{"compound": "zinc oxide", "system": "freestanding sheet", "method": "DFT (PBE)", "ionization energy [eV]": 4.58}
{"compound": "molybdenum disulfide", "system": "freestanding sheet, in-plane strain: +1.2%, biaxial", "method": "RPBE", "ionization energy [eV]": 5.65}
{"compound": "Bi2Te2Se", "system": "freestanding sheet", "method": "DFT (PBE)", "remark": "doubtful", "ionization energy [eV]": 5.92}
{"compound": "MoWSe4", "system": "freestanding sheet, in-plane strain: +1%, biaxial", "method": "WC", "ionization energy [eV]": 5.30}
{"compound": "tin monoxide", "system": "freestanding sheet, in-plane strain: -1%, biaxial", "method": "hybrid DFT (HSE06)", "ionization energy [eV]": 5.92}
{"compound": "BiSnSbTe4", "system": "freestanding sheet", "method": "DFT (LDA)", "ionization energy [eV]": 5.32}
{"compound": "NbAlAs2Br2", "system": "freestanding sheet, in-plane strain: -1.6%, biaxial", "method": "HSE06@PBE", "remark": "doubtful", "ionization energy [eV]": 5.31}
{"compound": "Sb4SSe3Te2", "system": "freestanding sheet", "method": "DFT (PBEsol)", "ionization energy [eV]": 5.22}
{"compound": "Ga3Se2S", "system": "freestanding sheet, in-plane strain: -1.5%, biaxial", "method": "AM05", "ionization energy [eV]": 5.91}
{"compound": "Sc2Bi2SeS3Te2", "system": "freestanding sheet", "method": "revPBE", "ionization energy [eV]": 5.84}
{"compound": "Al3TeSeS", "system": "freestanding sheet", "method": "DFT (LDA)", "ionization energy [eV]": 5.78}
{"compound": "ZnSn3O4", "system": "freestanding sheet, in-plane strain: +1.5%, biaxial", "method": "HSE06@PBE", "remark": "doubtful", "ionization energy [eV]": 5.93}